Simulation summary

| Crystal | System | Theory | Remark | log10(k/s⁻¹) from the adsorbed state at 100 °C | log10(k/s⁻¹) from the adsorbed state at 200 °C | log10(k/s⁻¹) from the adsorbed state at 300 °C | log10(k/s⁻¹) from the adsorbed state at 400 °C |
|---|---|---|---|---|---|---|---|
| NH2-terminated α-cristobalite SiO2(101) (4.9 groups per nm²) | reaction N-H* + SiH2(NEt2)2 → N-SiH2(NEt2)* + HNEt2 (first ligand exchange), in-plane supercell area of 1.63 nm² | transition-state theory on HSE06-D3(BJ)//r2SCAN+rVV10 with a ωB97M-V cluster correction | r2SCAN+rVV10 missed its lab check on barriers; the surface is metastable, as it has a lower form | -7.3 | -3.2 | -0.5 | 1.4 |